Computed values

## RhSrSbO6 (space group P312)
r2SCAN meta-GGA results
first-neighbor distance r(Rh–O): 1.96 angstrom
first-neighbor distance r(Sb–O): 1.99 angstrom
first-neighbor distance r(Sr–O): 2.54 angstrom